Task: estimate the rev-vdW-DF2//r2SCAN+rVV10 result for the reaction Cu* + Cl* + 2 CO(g) → Cu vacancy + CuCl(CO)2(g) at a top Cu atom (originally bonded to 3 Cl) on CuCl (110) surface (A = 1.60 nm² per surface cell) (remark: not checked against measurements; the whole slab distorted, so it may not be the real surface).
Answer: overall reaction energy per atom removed 0.04 eV